Calculated properties

## indium zinc oxide (amorphous, 5 In per 1 Zn), In atom (bonded to 5 O; 3.90 Å from the defect) at an O vacancy (charge +2; the missing O was bonded to 3 In; nearest metals In at 2.2 Å, In at 2.4 Å, In at 2.7 Å, Zn at 2.9 Å and In at 3.4 Å)
r²SCAN results
remark: not checked against measurements; a learned potential made the glass; without the cell's charged background, about 0.2 eV higher per unit of positive charge; with the core hole its sign may differ
initial-state In 1s binding energy relative to the average for indium in the defect-free film: 0.04 eV
In 1s binding energy shift without final-state effects, relative to the same atom in the absence of the defect: 0.35 eV

## beta-Si3N4, (C_Si–Va_N) defect complex, on N bonded to 3 Si at 1.74 Å on average, magnetization 0 μB per cell at charge -1 and 1 μB per cell at charge -2, not the lowest-energy form at charge -2
HSE06 results
remark: such energies were too low in their lab check
vertical electron photoionization energy of the defect in charge state -2: 1.26 eV
vertical emission energy for radiative capture of a hole by the defect in charge state -2: 4.50 eV

## reaction Sc(Me-amd)Cp2* → Sc(cyclo[CCHCHCHCH])(Me-amd)(Cp)* + H* on Sc/Si-terminated ScSi(010) (axes c < a < b), Me-amd: N,N'-dimethylacetamidinate
optB88-vdW//rev-vdW-DF2 results
remark: this method puts whole depositions too far uphill; an adsorbate's ring lies on the surface, and has nearly left its metal
energy change of the surface reaction, each species adsorbed on its own: -0.29 eV

## suspended 6-cation-layer-thick TiO2 membrane cut parallel to the (101) plane of anatase (I41/amd), (2×1) slab cell, clean, 2 In-for-Ti substitution and 1 V_O per 39 Å² surface unit cell, dopants in the surface cation plane
r2SCAN on r2SCAN+rVV10 geometries results
remark: the same calculation in r2SCAN+rVV10 missed its lab check
E_seg of In from mid-film, negative = favorable: -0.219 eV per In

## H-covered Ge(100)-p(2×1) with all dimers doubly occupied (one H per dimer Ge), Zn atom (in C2H5Zn; bonded to C, and to Ge of the surface) of the adsorbed product of the step Ge-H* + ZnEt2 → Ge-ZnEt* + C2H6, at a coverage of 0.78/nm²
PBEsol ΔSCF on r2SCAN+rVV10 geometries results
remark: its lab check passed, but had no case like this; its calibration, in a metal, may not carry over; the product may have lower forms
EB(Zn 2p3/2) (adsorbate-free surface E_vac = 0, calibrated to one experimental line): 1026.95 eV

## diamond cubic Si, (Au_Si–Ga_Si) defect complex, charge +1, spin 1/2, about Cs symmetry, nucleus: Si with 3 Si at 2.34 to 2.37 Å and 1 Ga at 2.39 Å, 6.12 Å from the atom with the most spin
PBEsol on HSE06 geometries results
Voronoi spin population of the atom: 0.032 electrons

## SiH3CH3* → CH3* + SiH3* step on Si-terminated tetragonal-phase MoSi2(112) at a CO pre-coverage of 9.7 nm⁻², 1.24 nm² surface supercell
harmonic transition-state theory on r2SCAN+rVV10//rev-vdW-DF2 results
remark: the same calculation in rev-vdW-DF2 missed its lab check on clean surfaces' barriers; the layer has a lower arrangement that the search missed; the barrier may be too high, as the path starts above the reactants' lowest state; the surface itself rearranges; counts from the reactant's rearranged layer; the top may be too high, as its layer is in a higher form than the reactant's; may include a further rebuilding of the surface; only an estimate, as no saddle converged
log10 γ (reaction probability per gas-phase collision with the surface, no blocking by the layer, 300 °C): -26.0

## monoclinic HfO2 (P21/c), S on O's site next to interstitial O, in its lowest form at each charge
DD-r2SCAN results
remark: not checked against measurements
lowest diagonal component of the elastic dipole tensor in its principal axes, for charge state -2 and a Fermi level at the valence band edge (positive if it swells the crystal): 4.7 eV
middle eigenvalue of the elastic dipole tensor, charge state -2, EF at the valence band maximum (positive for lattice expansion): 14.5 eV
largest principal value of the elastic dipole tensor in charge state -2 with the Fermi level at the VBM (positive for lattice expansion): 26.2 eV

## single In-for-Ta substitution 3.7 Å deep in the N-terminated ε-TaN(10-11) slab
rev-vdW-DF2 results
remark: this method missed its lab check on pure metals; metastable, as a structure with a displaced host atom lies lower
substitutional impurity formation energy (μ_In set by gaseous InH3 minus 3/2 H2, μ_Ta by bulk solid Ta): 3.13 eV

## wurtzite GaN (P63mc), vacancy of Ga next to interstitial F, net spin 0 μB at charge -2 and 1 μB at charge -3
r²SCAN results
remark: a lower electronic state was found; one charge is never the lowest (negative U); one vibration describes it poorly; such values missed their lab check
Huang–Rhys factor in charge state -2, starting from the geometry of charge state -3: 55
effective vibrational quantum ħΩ at charge -2 along the generalized coordinate Q between charge states -2 and -3: 26 meV
effective vibrational quantum ħΩ at charge -3 along the generalized coordinate Q between charge states -2 and -3: 31 meV

## indium zinc oxide (amorphous, 1 In per 3 Zn), O atom (neighbours Zn at 1.89 Å (which has 3 O), Zn at 2.06 Å (4 O), Zn at 2.06 Å (4 O), In at 2.25 Å (5 O); 1.57 Å from the defect) at an O vacancy (charge +2; the missing O was bonded to 1 In and 3 Zn; nearest metals Zn at 2.1 Å, Zn at 2.1 Å, In at 2.5 Å, Zn at 2.8 Å and In at 3.3 Å), broadening width 1 eV, energies corrected to reproduce the experimental peak in ZnO
LAK with a full core hole on r2SCAN geometries results
remark: not checked against measurements; a learned potential made the glass
O K-edge absorption cross section at the 1st of 4 peaks: 1.19 Mb
σ_peak (O K-edge, 2nd of 4 peaks): 0.74 Mb
O K-edge XANES peak cross-section (peak 3 of 4): 0.44 Mb
peak absorption cross section σ_peak at the oxygen K edge (4th peak out of 4): 0.47 Mb

## Si2H6* dissociation into SiH3SiH2* and H* on Si-terminated NiSi2(111) with 15.6 preadsorbed Ni atoms per nm², 1.15 nm² surface supercell
optB88-vdW//rev-vdW-DF2 results
remark: the same calculation in rev-vdW-DF2 missed its lab check on clean surfaces' barriers; the surface itself rearranges
Ea of the reverse step, with the products adsorbed apart as the reference: 0.55 eV
transition-state energy relative to the gas-phase reactant: -1.56 eV

## aqueous cleavage of the Sn-O bond of Sn(CH3)2(OH)-OSn(OH)2CH3 (a cluster model of a tin-oxo resist) by H2O2 (keeping its O-O bond), explicit solvation by 3 further H2O, 1 mol dm⁻³ etchant, mechanism in which the metal first coordinates the new ligand
LC-ωPBE-D3(BJ)/SMD//B3LYP-D4 results
remark: this method missed its lab check; rough, as its top isn't a saddle; the metal has fewer neighbors than in many solids, so may react far more easily than its film; the metal may hold too few waters; ωB97M-V's barriers on metals are below measured ones; forms with a further bridge, which can be much lower, were left out
overall free-energy barrier ΔG‡ (25 °C, largest climb from the reactants or any earlier minimum): 20.0 kJ/mol
log10 of the Eyring rate constant per bond (s⁻¹) at 25 °C and 1 M etchant: 9.3

## AlN(10-10) (clean surface), reaction C3H8(g) → CH(CH3)2* + H* (dissociative adsorption; CH(CH3)2 goes to the Al atom and H to the N atom) at two top atoms that face each other across a trough (bare Al and bare N), 1.23 nm² surface cell
r2SCAN+rVV10 results
remark: its k-points omit Γ, so the gap may be too wide
pre-reaction HOMO level of the slab relative to E_vac: -5.84 eV
position of the initial slab's lowest empty electronic state relative to E_vac: -2.42 eV

## sphalerite ZnTe, Ag_i center
DD-RSH-CAM results
remark: a lower state may be missing; the guest may have taken a host atom's site; this method missed its lab check
lowest stable defect charge state: -1 e

## dissociation of Ni(PF3)4* into Ni(PF3)3* and PF3* on the Al/Ni-terminated NiAl(110) surface precovered with 21.9 Ni atoms per nm², 1.64 nm² surface supercell
optB88-vdW//rev-vdW-DF2 results
remark: the same calculation in rev-vdW-DF2 missed its lab check on clean surfaces' barriers; the program warned about an electronic state; only an estimate, as no saddle converged; further bonds break past the saddle
forward activation barrier from the adsorbed reactant: 0.36 eV
transition-state energy relative to the gas-phase reactant: -0.39 eV
ETS(covered) − ETS(clean), both relative to the gas phase: -0.96 eV

## Al(N(CH3)2)2(iPr-amd) adsorbed on Al/Cu-terminated θ-CuAl2(101), iPr-amd: N,N'-diisopropylacetamidinate
optB88-vdW//rev-vdW-DF2 results
remark: the same calculation in rev-vdW-DF2 missed its lab check
adsorption energy (negative values indicate binding): -2.12 eV
energy of formation from Al(s), CH4(g), NH3(g) and H2(g): 6.21 eV

## aqueous-phase deprotonation reaction [Co(CH2N5)(H2O)5]²⁺ → [Co(CH2N5)(OH)(H2O)4]⁺ + H⁺, ligand, in any protonation state: 5-aminotetrazolate
ωB97M-V/SMD//B3LYP-D4 with no outer waters and a literature proton hydration energy results
remark: this method missed its lab check; the method's mean absolute error on like measurements is 4.1 log units; a ligand is largely a radical, so the oxidation state is only formal; a structure keeps a stray imaginary mode
pKa value at 25 °C: 6.6
standard reaction Gibbs energy at 25 °C: 37.7 kJ/mol

## reaction Ti(CH3)Cl* → Ti(CH3)* + Cl* on C54-TiSi2(131)
non-spin-polarized r2SCAN+rVV10//rev-vdW-DF2 results
remark: the same calculation in rev-vdW-DF2 missed its lab check; these minima needn't be the lowest
activation barrier of the forward step, referenced to the local minimum just before the saddle point: 1.441 eV
reverse activation barrier from the local minimum immediately after the transition state: 0.414 eV

## β-Ga2O3 (C2/m), C on O's site next to Mg on Ga's site, charge 0, spin 1/2, on the O site with 3 Ga at a mean 1.91 Å and the Ga site with 6 O at a mean 2.00 Å, about C1 symmetry, nucleus: O with 3 Ga at 1.84 to 1.91 Å, 2.94 Å from the atom with the most spin
HSE06 results
oxygen-17 hyperfine interaction tensor eigenvalue closest to zero: -16.6 MHz
oxygen-17 hyperfine interaction tensor eigenvalue with the middle absolute value: -16.8 MHz
¹⁷O A-tensor eigenvalue of largest magnitude: -29.5 MHz
core correction A1c to the ¹⁷O Fermi-contact hyperfine coupling: 2.99 MHz

## amorphous In-Zn oxide (In:Zn = 1:1), O atom (bonded to 2 In and 2 Zn at 1.94 to 2.10 Å), defect-free, quenched sample 6
r2SCAN with semicore states results
remark: such values missed their lab check; a learned potential made the glass
electric quadrupole coupling constant C_Q of the O-17 nucleus: -2.06 MHz

## erbium-doped ZrO2 in the polar Pca2_1 phase, Er on 6.25% of cation sites with compensating V_O on 1.56% of O sites, (001) layer under equibiaxial strain of +2%, one Zr30Er2O63 special quasi-random cell, domain-wall-free switching through Pbcm with oxygen displaced across the cation layers
r2SCAN+rVV10 results
remark: 4f levels left out
volume per cation site at the transition state: 34.04 Å³
calculated Eg (at the transition state): 3.3 eV

## gaseous Ru(chd)(CO)2, name: dicarbonyl(1,3-cyclohexadiene)ruthenium
G0W0@ωB97X-D3(BJ)//ωB97X-D3(BJ) results
remark: not checked against measurements
binding energy of the occupied level numbered 13 from the HOMO, degenerate sets counted once: 15.8 eV
binding energy of the occupied level numbered 14 from the HOMO, degenerate sets counted once: 16.6 eV
binding energy of the occupied level numbered 15 from the HOMO, degenerate sets counted once: 17.3 eV
binding energy of the occupied level numbered 16 from the HOMO, degenerate sets counted once: 18.4 eV
binding energy of the occupied level numbered 17 from the HOMO, degenerate sets counted once: 19.9 eV
binding energy of the occupied level numbered 18 from the HOMO, degenerate sets counted once: 23.3 eV

## an extra Sc atom in amorphous sp²-bonded BN, charge +1, mean over cells' lowest sites
r²SCAN results
remark: this method missed its lab check; the glass is a bond-switching model; the guest binds to a flaw of the glass in some cells; an electronic state is unsure
distance from Sc to its nearest neighbor: 2.07 angstrom